Computed values

Meep, on r2SCAN run on TaRuB (space group Pmma) finished: WGP extinction ratio at 365 nm = 44.3 dB, wire-grid transmittance T at λ = 365 nm = 62 %
r2SCANh, of the electrons alone, at long wavelengths run on delafossite LuAgO2 finished: Δn = 0.064, refractive index n = 2.124
r²SCAN run on SrPrAl3O7 (space group Cmm2), (221) facet finished: surface energy γ = 1.40 J/m^2
r²SCAN run on BaRh2 (space group Fd-3m) finished: net magnetic moment μ = 0.17 μB per atom
HSE06 run on Ca3AlSb3 (space group Pnma) finished: calculated band-gap energy = 0.75 eV [experiment: band gap 0.65 eV]
Boltzmann equation in r2SCAN+rVV10 run on K2PdSe2 (space group Immm) finished: relative coherence contribution to the lattice thermal conductivity at 300 K (BTE, r2SCAN) = 2.91 %, lattice thermal conductivity anisotropy ratio κ_max/κ_min at 300 K (BTE, r2SCAN) = 3.03, minimum principal component of κ_ph(300 K) from the BTE at the r²SCAN level = 1.69 W/(m K), average phonon linewidth-to-frequency ratio at 300 K from the Boltzmann transport equation with r2SCAN = 2.17 %, κ_l,avg (300 K, phonon BTE, r2SCAN) = 2.85 W/(m K)
r²SCAN run on BeZnSi2P4 (space group I-4) finished: shear modulus μ = 67 GPa, E-modulus = 164 GPa
HSE06 run on LuInO3 (space group P63cm) finished: calculated min. direct gap = 3.55 eV, calculated band gap with SOC = 3.33 eV
HSE06 run on Sn5Te6 (space group R-3m) finished: E_form = -0.24 eV atom⁻¹
r²SCAN run on Nb5Te2 (space group I4/mmm) finished: ω_p,mid/ω_p,max (principal values) = 1, solar absorption efficiency of a flat surface = 43 %, visible light transmittance of a film 10 nm thick = 23 %, LSPR quality factor −ε′/ε″ (λ = 633 nm) = 0.04, R at 633 nm = 55 %, reflectance contrast between polarisations at 633 nm = 14 points
r2SCAN+DMFT at 600 K with no U on the anions run on Mg3NiO4 (space group Pm-3m) finished: photon energy at which an insulator's DMFT absorption coefficient reaches 5 μm⁻¹ = 4.7 eV, DMFT solar absorptance of a 200 nm film = 0.1 %, α_DMFT(λ = 633 nm) = 0.0 per μm, R(633 nm) from DMFT = 9 %, paramagnetic-phase gap from DMFT optics = 3.5 eV
r²SCAN run on MgNi3Si2 (space group Imma) finished: atomic volume = 12.9 Å³ per atom